First-principles data

When LuBiV2O8 (I-4) is calculated with mBJ, the electron effective mass is 3.08 m0.

When ordered BiSeI0.75Br0.25 (Pm) is calculated with r2SCAN, the electron effective mass is 0.36 m0.

When a two-dimensional structure of ordered W0.5Mo0.5SSe (Cm) (1 layer thick) is calculated with PBE+D3(BJ) (remark: doubtful), the electron effective mass is 0.54 m0.

We ran r²SCAN+rVV10 on TiAsCl (P3m1) (remark: doubtful) and found that its electron effective mass is 5.15 m0.

We ran r2SCAN on K4Na4O2ICl3 (Amm2) and found that its electron effective mass is 0.43 m0.

When MgSn3O4 (Amm2) is calculated with RPBE+D3, the electron effective mass is 0.31 m0.

When Al10Sb5PAs4 (P1) is calculated with PBEsol, the electron effective mass is 0.34 m0.

We ran AM05 on InAlGaAs3 (C2221) and found that its electron effective mass is 0.04 m0.

When BaPbZr2O6 (P4/mmm) is calculated with revPBE, the electron effective mass is 0.73 m0.

When Ga3Al2InN6 (P31m) is calculated with r2SCAN, the electron effective mass is 0.22 m0.

We ran PBEsol on YTaO4 (P21/c) and found that its electron effective mass is 0.63 m0.

We ran PBE on ordered CdAl0.5In1.5O4 (R-3m) and found that its electron effective mass is 0.18 m0.

We ran PBEsol on CsRbNaScF6 (F-43m) (remark: doubtful) and found that its electron effective mass is 7.08 m0.

We ran TASK on MgZn3S3Se (Pm) and found that its electron effective mass is 0.25 m0.

We ran PBEsol on ordered ZnS0.8Se0.2 (Imm2) and found that its electron effective mass is 0.15 m0.

We ran r2SCAN on LiInTe2 (lithium indium telluride) (P3m1) and found that its electron effective mass is 0.11 m0.

We ran PBE+D3(BJ) on a two-dimensional structure of ScCl3 (scandium chloride) (R-3) (1 layer thick) and found that its electron effective mass is 2.23 m0.

When ordered CsZnCl1.5Br1.5 (P-6m2) is calculated with PBE, the electron effective mass is 0.37 m0.

We ran PBEsol on ordered Al0.5In0.5N (R3m) and found that its electron effective mass is 0.13 m0.

We ran PBE+D3(BJ) on InTe (R3m) (remark: doubtful: the gap is so narrow that the bands may be inverted) and found that its electron effective mass is 0.05 m0. In experiments on InTe (tetragonal, I4/mcm), the electron mass is 0.09 m_e.

We ran r2SCAN on ordered In0.25Al0.125Ga0.625As (Cm) and found that its electron effective mass is 0.05 m0.

We ran LDA on ordered Na0.5Li0.5TaO3 (R3) and found that its electron effective mass is 2.36 m0.

When δ-GaSe (P63mc) is calculated with r²SCAN+D4, the electron effective mass is 0.13 m0. Experimentally, GaSe (phase not stated) has an electron mass of 1.6 m_e (along c).

We ran PBE on ordered Sc0.8In0.2N (I4/m) and found that its electron effective mass is 0.56 m0.